Calculated properties

Si-decorated Σ13(510)/[001] STGB in bcc-Mo, interstitial, 3.95 solute atoms per nm² by DFT-r2SCAN => shortest Si–Mo interatomic distance 2.50 Å, net atomic charge of the Si solute from Bader analysis -0.58 e, change in grain boundary normal expansion with respect to the clean boundary 0.38 Å